Relaxed structures from a DFT study of O on P's site next to Sn on In's site in InP (F-43m)

They can include metastable forms, forms that only their symmetry keeps from distorting, and reference structures, such as a clean host or a free molecule. Many lattices were held, and may come from another functional. Learned potentials proposed many of the starting structures, and made any amorphous part.

A supercell with the defect (31 In, 1 O, 31 P and 1 Sn atoms), relaxed in r2SCAN:
64
Lattice="0 0 11.8134 0 11.8135 0 -11.8135 0 0" pbc="T T T"
In -5.904 -0.001 0.002
In -2.905 3.009 0.231
Sn -0.138 5.731 0.176
P -10.331 7.396 1.387
P -4.452 1.454 1.523
P -10.427 1.561 1.477
P -7.389 4.433 1.474
P -4.351 7.301 1.486
P -7.383 10.345 1.49
P -1.478 10.336 1.476
O -1.95 3.966 1.94
In -8.917 0.037 2.934
In -0.242 3.017 2.89
In -2.904 5.675 2.898
In -8.897 5.919 2.914
In -11.812 8.83 2.912
In -5.881 8.816 2.936
In -5.948 2.938 2.969
In -2.974 11.78 2.976
P -10.427 4.43 4.346
P -1.481 7.299 4.345
P -7.42 1.466 4.441
P -7.387 7.36 4.411
P -10.357 10.328 4.408
P -4.441 10.3 4.446
P -1.513 1.45 4.457
P -4.451 4.384 4.452
In -2.974 2.93 5.94
In -8.918 2.973 5.87
In -5.904 5.904 5.907
In -0.004 5.91 5.898
In -2.933 8.813 5.876
In -8.848 8.874 5.872
In -5.916 11.812 5.909
In -0.001 11.811 5.909
P -10.357 1.499 7.393
P -4.441 1.462 7.421
P -7.383 4.417 7.375
P -1.478 4.431 7.384
P -10.322 7.395 7.351
P -4.401 7.36 7.392
P -7.384 10.335 7.385
P -1.485 10.336 7.385
In -8.848 0.035 8.847
In -8.832 5.943 8.834
In -11.78 8.879 8.842
In -5.869 8.877 8.843
In -2.933 0.031 8.907
In -11.811 2.994 8.891
In -5.882 2.972 8.904
In -2.912 5.914 8.901
P -10.331 4.52 10.325
P -7.345 7.4 10.321
P -1.371 7.371 10.349
P -10.321 10.37 10.326
P -7.387 1.496 10.36
P -1.48 1.561 10.422
P -4.352 4.422 10.42
P -4.401 10.328 10.36
In -0.004 0.009 11.81
In -8.897 2.993 11.801
In -5.898 5.91 11.812
In -2.912 8.82 11.806
In -8.832 8.887 11.778

A supercell with the defect (31 In, 1 O, 31 P and 1 Sn atoms), relaxed in HSE06:
64
Lattice="0 0 11.8134 0 11.8135 0 -11.8135 0 0" pbc="T T T"
In -5.905 0 0.002
In -2.905 3.009 0.235
Sn -0.134 5.738 0.169
P -10.329 7.396 1.386
P -4.452 1.454 1.524
P -10.428 1.561 1.478
P -7.389 4.432 1.475
P -4.351 7.299 1.486
P -7.382 10.345 1.49
P -1.478 10.336 1.476
O -1.95 3.966 1.941
In -8.916 0.036 2.934
In -0.243 3.017 2.889
In -2.905 5.671 2.899
In -8.898 5.917 2.914
In -11.811 8.828 2.912
In -5.88 8.816 2.936
In -5.948 2.937 2.97
In -2.974 11.779 2.977
P -10.428 4.429 4.346
P -1.482 7.298 4.345
P -7.421 1.466 4.441
P -7.388 7.361 4.41
P -10.357 10.328 4.407
P -4.441 10.3 4.446
P -1.514 1.452 4.455
P -4.452 4.383 4.453
In -0.001 -0.001 5.907
In -2.974 2.93 5.941
In -8.916 2.973 5.872
In -5.905 5.905 5.907
In -0.005 5.91 5.897
In -2.932 8.813 5.877
In -8.848 8.873 5.871
In -5.916 11.81 5.91
P -10.322 7.395 7.35
P -10.358 1.5 7.392
P -4.441 1.462 7.421
P -7.382 4.417 7.375
P -1.478 4.431 7.385
P -4.402 7.361 7.392
P -7.385 10.335 7.385
P -1.484 10.337 7.383
In -8.848 0.036 8.847
In -8.831 5.942 8.833
In -11.779 8.881 8.839
In -5.87 8.877 8.844
In -2.933 0.03 8.908
In -11.811 2.994 8.892
In -5.88 2.971 8.905
In -2.912 5.913 8.901
P -10.33 4.52 10.324
P -7.346 7.399 10.321
P -1.372 7.374 10.346
P -10.322 10.371 10.326
P -7.388 1.497 10.359
P -1.482 1.562 10.422
P -4.352 4.422 10.421
P -4.402 10.328 10.36
In -0.005 0.01 11.81
In -8.898 2.992 11.803
In -5.898 5.909 11.812
In -2.912 8.819 11.807
In -8.831 8.888 11.778

A supercell with the defect (31 In, 1 O, 31 P and 1 Sn atoms), relaxed in PBEsol:
64
Lattice="0 0 11.8134 0 11.8135 0 -11.8135 0 0" pbc="T T T"
In -5.898 5.908 0
In -5.898 11.812 0.005
In -2.906 3.008 0.224
Sn -0.142 5.708 0.197
P -10.337 7.395 1.39
P -4.447 1.459 1.527
P -10.424 1.557 1.475
P -7.393 4.433 1.473
P -4.358 7.305 1.489
P -7.384 10.346 1.49
P -1.481 10.334 1.476
O -1.892 4.032 1.876
In -8.916 0.036 2.933
In -0.233 3.023 2.883
In -2.907 5.684 2.9
In -8.899 5.921 2.916
In -5.884 8.819 2.939
In 0 8.831 2.915
In -5.951 2.939 2.968
In -2.972 11.779 2.979
P -10.425 4.432 4.35
P -1.482 7.303 4.349
P -7.42 1.466 4.441
P -4.449 4.382 4.449
P -7.387 7.359 4.413
P -10.356 10.328 4.407
P -4.442 10.301 4.448
P -1.51 1.456 4.451
In -2.973 2.929 5.941
In -8.917 2.974 5.871
In -5.902 5.904 5.908
In -0.009 5.909 5.899
In -2.932 8.815 5.879
In -8.85 8.872 5.872
In -5.919 11.81 5.911
In 0.001 11.812 5.908
P -10.356 1.499 7.393
P -4.442 1.46 7.42
P -7.385 4.418 7.375
P -1.481 4.43 7.386
P -10.325 7.392 7.353
P -4.401 7.361 7.393
P -7.387 10.333 7.387
P -1.483 10.335 7.386
In -8.85 0.033 8.849
In -8.833 5.943 8.835
In -11.783 8.873 8.847
In -5.87 8.877 8.844
In -2.932 0.03 8.905
In -5.885 2.968 8.903
In 0 2.99 8.889
In -2.915 5.913 8.904
P -10.336 4.516 10.324
P -7.346 7.398 10.322
P -10.325 10.366 10.328
P -7.386 1.492 10.362
P -1.482 1.558 10.419
P -4.359 4.418 10.416
P -1.371 7.358 10.362
P -4.4 10.327 10.359
In -0.008 0.007 11.811
In -8.898 2.99 11.798
In -2.915 8.816 11.806
In -8.832 8.884 11.778

A supercell with the defect (31 In, 1 O, 31 P and 1 Sn atoms), relaxed in RPBE:
64
Lattice="0 0 11.8134 0 11.8135 0 -11.8135 0 0" pbc="T T T"
In -5.905 5.907 -0.001
In -5.905 11.81 0.003
In -2.916 3.001 0.209
Sn -0.16 5.687 0.221
P -10.342 7.389 1.381
P -4.452 1.455 1.523
P -10.422 1.559 1.474
P -7.395 4.433 1.475
P -4.36 7.307 1.483
P -7.386 10.344 1.492
P -1.482 10.335 1.475
O -1.907 4.022 1.885
In -8.916 0.039 2.931
In -0.223 3.018 2.889
In -2.917 5.698 2.905
In -8.898 5.929 2.914
In -11.81 8.831 2.91
In -5.883 8.819 2.936
In -5.951 2.941 2.967
In -2.971 11.781 2.978
P -10.422 4.433 4.348
P -1.481 7.304 4.347
P -7.419 1.465 4.441
P -7.383 7.359 4.414
P -10.356 10.328 4.405
P -4.441 10.301 4.447
P -1.504 1.452 4.455
P -4.452 4.383 4.453
In -2.971 2.928 5.939
In -8.916 2.976 5.868
In -5.902 5.903 5.914
In -0.008 5.909 5.899
In -2.929 8.815 5.877
In -8.849 8.873 5.87
In -11.811 11.806 5.914
In -5.917 11.81 5.91
P -10.356 1.501 7.392
P -4.441 1.459 7.42
P -7.387 4.415 7.377
P -1.482 4.431 7.386
P -10.323 7.393 7.35
P -4.397 7.361 7.394
P -7.386 10.333 7.387
P -1.484 10.33 7.39
In -8.848 0.036 8.846
In -8.836 5.942 8.837
In -5.867 8.877 8.843
In -2.93 0.029 8.906
In -11.809 2.996 8.89
In -5.882 2.972 8.9
In -2.909 5.92 8.907
In -11.781 8.87 8.85
P -10.343 4.526 10.333
P -7.346 7.4 10.32
P -10.323 10.37 10.326
P -7.384 1.495 10.359
P -1.481 1.559 10.415
P -4.359 4.423 10.413
P -1.357 7.349 10.372
P -4.399 10.327 10.36
In -0.008 0.007 11.81
In -8.899 2.993 11.793
In -2.91 8.813 11.8
In -8.835 8.884 11.777
